| crystal | symmetry | case | method | remark | result |
|---|---|---|---|---|---|
| bare C54-TiSi2(001) | - | surface Si atom (bonded to 2 Si and 3 Ti, and to N of the adsorbate; 0.1 Å below the adsorbate-free surface's top heavy atom) beside intact adsorbed NH, coverage 0.64 per nm² | PBEsol ΔSCF on r²SCAN+rVV10 geometries | its lab check passed, but had no case like this; the thin slab distorts; the surface is metastable, as it has a lower form | Si 2p3/2 binding energy (referenced to the Fermi level, calibrated to one measured line) 99.90 eV; Si 2p3/2 chemical shift referenced to the substrate's own Si 2p3/2 line 0.75 eV |
| single Ni adatom on a suspended Sb monolayer with the buckled hexagonal structure | - | - | r²SCAN+rVV10 | - | favoured charge state q for E$_{F}$ in the middle of the gap 0.00 e |
| elementary step H$_{2}$O* + F* ⟶ HF* + OH* on F-precovered Ir(211) at 12.8 F per nm² | - | in-plane cell area 1.09 nm² | optB88-vdW//rev-vdW-DF2 | the same calculation in rev-vdW-DF2 missed its lab check on clean surfaces' barriers; the layer rearranges into a higher form than its reference, and a lower one may exist; an adsorbed state may be short-lived | reverse activation barrier from the separately adsorbed products 0.02 eV |
| 3R-MoS2 | R3m | Pt on Mo's site | DD-RSH-CAM | a charge may not be stable | lowest stable defect charge state -2 e |
| rhombohedral LaAlO3 | R-3c | Sb on Al's site, charge 0 | DFT (r2SCAN) | - | Bader effective charge of an individual Al atom at a distance of 3.8 Å from the defect center 2.51 e |
| PH$_{3}$ on an initially clean (100) surface of ZrN | - | non-dissociative adsorption, θ = 0.73 nm⁻² | vdW-DF2 | the program warned about an electronic state | length of the shortest adsorbate-to-surface P-Zr bond 2.89 Å |
| CoAl thermal ALD on Al/Co-terminated CoAl(110) using sequential CoH(PF$_{3}$)$_{4}$, Al(N(CH$_{3}$)$_{2}$)3 and H$_{2}$ pulses | - | doses: 10 Pa for 2 s then 100 Pa for 10 s then 100 Pa for 10 s, with 5 s purges | a mean-field microkinetic model on optB88-vdW//rev-vdW-DF2 (worse than guessing on published processes) | this model missed its lab check; growth from the precursor alone may be false; no growth of CoAl, with solid Co2P favoured; that may be false, as this functional puts deposition too far uphill | net per-cycle Al growth at 200 °C 0.22 atoms/nm²; net per-cycle Co growth at 200 °C 0.0089 atoms/nm² |
| a shorted capacitor of wurtzite Al0.67Sc0.33N (0001) between Pt(111) electrodes | - | 8 cation planes thick, ordered alloy with zigzag chains of the rarer cation, fcc Pt strained to fit the film, single domain, with In in place of all the outermost cations at its top interface, polarized toward the top interface, at the interface that the polarization points away from | r²SCAN+rVV10 | not checked against measurements | film–electrode spacing, measured from the outermost cations to the first electrode plane 2.59 Å; buckling of the first electrode layer 0.38 Å; net Bader charge on the half of the electrode adjacent to the interface 0.75 e/nm²; Bader atomic charge averaged over the film's outermost N atoms -1.80 e; max. height of film N above the film's terminating cation layer 0.52 Å |
| W | Im-3m | ordered alloy formed by replacing 1 out of every 16 W atoms with Ga, W$_{15}$Ga cell in Pm-3m, no net charge, uniaxial-stress tension in [100], other stress components zero | DFT (PBEsol) | not checked against measurements; earlier instabilities weren't tested | ideal tensile strength (first maximum of the true stress) 24.0 GPa; ε$_{eng}$ at peak tensile stress 12.5 %; relative change in ideal tensile strength (ITS) compared with the undoped material -19.7 % |
| amorphous In-Ga-Zn oxide (In:Ga:Zn = 2:3:1) | - | O atom (bonded to 1 In and 2 Ga; 2.71 Å from the defect) at interstitial H (charge +1; as a hydroxyl; nearest metals Ga at 2.4 Å, Ga at 2.5 Å, Ga at 2.9 Å, Ga at 2.9 Å and In at 3.4 Å) | DFT (r2SCAN) | not checked against measurements; a learned potential made the glass; without the cell's charged background, about 0.2 eV higher per unit of positive charge; with the core hole its sign may differ | O 1s binding energy shift without final-state effects, relative to the O average in the defect-free film 0.11 eV; change in the atom's initial-state O 1s binding energy on introducing the defect 0.21 eV |
| IrSi | Pnma | Sn diffusion via vacancies, Si sublattice, paired with V_Si, lattice parameters b < a < c, rich limits at the elemental references or the onset of spontaneous vacancy formation, other compounds not considered | RPBE on r²SCAN geometries | the same calculation in r2SCAN missed its lab check; an upper bound; diffusion in real samples may be far faster | activation energy for diffusion including vacancy formation in the iridium-rich limit 2.89 eV; activation energy for diffusion including vacancy formation in the silicon-rich limit 4.21 eV |
| alpha-quartz SiO$_{2}$ | - | S–Sn defect pair (SO–SnSi), charge +1, spin 1/2, about C1 symmetry, nucleus: Si with 3 O at 1.58 to 1.59 Å and 1 S at 2.17 Å, 2.17 Å from the atom with the most spin | PBEsol on HSE06 geometries | the isotropic part lacks core polarization | A$_{iso}$(²⁹Si) 18.6 MHz; anisotropic part b of the silicon-29 hyperfine interaction (where A∥ = a + 2b) 0.38 MHz |
| non-crystalline HfO$_{2}$ | - | one triplet O2 molecule | transition-state theory on PBE0-D3(BJ) on r²SCAN+rVV10 geometries | not checked against measurements; a learned potential made the glass; the search can miss sites where the gas takes an electron or reacts; for the intact gas, which may also react with the glass; may be too low, as a cell with no path isn't counted; uncertain by an order of magnitude or more; a real film may be far more permeable; in some cells the gas only turns or shifts at the saddle, or the gas is partly an ion, which semilocal DFT favours, or some of the gas's spin passes to the glass, or a lower path may be missing, or the top is approximate, as no saddle converged | base-10 logarithm of the dilute-gas permeability P in mol/(m s Pa) at 25 °C, median across 4 cells -87.0; base-10 logarithm of the dilute-gas permeability P in mol/(m s Pa) at 200 °C, median across 4 cells -60.7; base-10 logarithm of the dilute-gas permeability P in mol/(m s Pa) at 400 °C, median across 4 cells -47.3 |
| unpassivated surface of amorphous Al$_{2}$O$_{3}$ | - | etch step *AlF + HF(g) → *AlF-F + H (on 1 O) (HF splitting its H-F bond; once the site has reacted with 1 HF), at a site with one Al that starts bonded to F at 1.66, O at 1.71, O at 1.79 and O at 1.83 Å, 1.11 nm² cell | rev-vdW-DF2//r²SCAN+rVV10 | not checked against measurements; one patch of a glass that a learned potential made | activation energy from the adsorbed state 0.34 eV; ΔE$_{TS}$ vs. isolated reactants -0.59 eV; backward barrier 0.47 eV |
| trisilylamine adsorbed on hydroxylated wurtzite ZnO(0001), with 5.6 bridging OH per nm² | - | coverage 0.92 per nm², reacted: split into Si3NH8 (on O and Zn) and H (on Zn), 2 Si-H bonds opened and 1 Si-H bond formed | rev-vdW-DF2//r²SCAN+rVV10 | not checked against measurements; the slab has an unscreened polarization field; other products may be lower | reactive adsorption energy E$_{ads}$ vs. gas-phase adsorbate (more negative = stronger binding) -2.16 eV |
| cubic BN | - | Ni-for-B substitution (NiB), charge 0, spin 3/2, about Td symmetry, nucleus: B with 4 N at 1.55 to 1.56 Å, 5.12 Å from the atom with the most spin, mean of 12 alike | r²SCAN on HSE06 geometries | - | nuclear quadrupole coupling constant of ¹¹B 0.09 MHz; Voronoi spin population of the atom 0.002 electrons |